Calculated properties

HSE06 predicts that Tc on Al's site in wurtzite AlN (space group P63mc) (charge +1, spin 1/2, about Cs symmetry, nucleus: Al with 4 N at 1.87 to 1.91 Å, 3.16 Å from the atom with the most spin, mean of 2 alike) (remark: the isotropic part lacks core polarization) has a ²⁷Al isotropic hyperfine coupling constant of 15.5 MHz and a ²⁷Al anisotropic hyperfine constant b (A∥ = a + 2b) of 1.72 MHz.

r2SCAN on HSE06 geometries predicts that a defect pair of a Ga-on-Al substitution and an O interstitial in corundum (aluminium oxide) (charge -1, spin 1/2, about C1 symmetry, nucleus: Al with 6 O at 1.83 to 2.05 Å, 1.85 Å from the atom with the most spin) (remark: this charge is never the stable one; the isotropic part lacks core polarization) has a ²⁷Al isotropic hyperfine coupling constant of -13.5 MHz and a ²⁷Al anisotropic hyperfine constant b (A∥ = a + 2b) of 0.70 MHz.

r2SCAN on HSE06 geometries predicts that Al on Si's site next to Sn on Si's site in alpha-quartz SiO2 (space group P3221) (charge 0, spin 1/2, about C1 symmetry, nucleus: Al with 4 O at 1.69 to 1.82 Å, part of the defect, 1.82 Å from the atom with the most spin) (remark: HSE06, which gave the structure, may spread the hole too far; the isotropic part lacks core polarization) has a ²⁷Al isotropic hyperfine coupling constant of -27.4 MHz and a ²⁷Al anisotropic hyperfine constant b (A∥ = a + 2b) of 0.45 MHz.